Crystal  Symmetry  Case  Method  Remark  Result
orthorhombic Fe₂AgSbTe₄  Aem2, #39  biaxial ε_∥ = -1.2%, (001) plane  PBEsol  -  density of states within about 0.4 eV of the Fermi level 0.781 states/eV per atom; spin polarisation near the Fermi level 2.94 %; largest spin moment on one atom 2.668 μB; energy relative to the unstrained cell 0.956 meV/atom; mean in-plane stress, positive in tension -0.466 GPa
orthorhombic CdK₂Ge  Cmcm, #63  at a pressure of 3 GPa  SCAN+rVV10  -  volume 28.8 Å³ per atom
rhombohedral InGa₂AgSc₄  R-3m, #166  -  SOGGA  -  theoretical band gap 0.00 eV
cubic Pt₃Ir  Pm-3m, #221  -  r²SCAN+SOC  doubtful  density of states within about 0.2 eV of the Fermi level 1.327 states/eV per atom
monoclinic gallium dibromide  Cm, #8  at the lattice parameters of GaI₂  DSH  -  theoretical smallest direct gap 5.879 eV
tetragonal CeAsSb  P4/nmm, #129  -  HSE06  -  bulk modulus 84 GPa
tetragonal carbon diselenide  P4₂/mnm, #136  optimized at 0.5 GPa from an initial P42/mnm cell  HSE06+D3  -  enthalpy relative to the Cmce structure 19.01 meV/atom
tetragonal Pd₃RuNb₂Si₄  P-4m2, #115  at a pressure of 15 GPa  TPSS  -  reflectance at 589 nm 55.53 %; refractive index at 589 nm 3.892; extinction coefficient at 589 nm 3.328; refractive index at 193 nm 1.920; extinction coefficient at 193 nm 2.145
A15 PdV₃  -  under uniaxial strain of +0.5% in the [111] direction  HSE06  -  density of states within about 0.2 eV of the Fermi level 1.133 states/eV per atom; energy relative to the unstrained cell 0.236 meV/atom; uniaxial stress, positive in tension 1.052 GPa
Ba3In2As2P2  Cm  +0.75% biaxial strain in the (001) plane  PBEsol  -  energy relative to the unstrained cell 0.694 meV/atom; mean in-plane stress, positive in tension 0.556 GPa
tetragonal Ag₄CuPd₅  P4/mmm, #123  -  PET-OMat-S (machine-learned potential)  -  lowest optical phonon at the zone centre (negative if imaginary) 39.48 cm⁻¹
LaCoSiP  P4/nmm  on the lattice of LaIrSiP  HSE06  -  transverse speed of sound in a polycrystal 2.581 km/s; elastic Debye temperature 312.7 K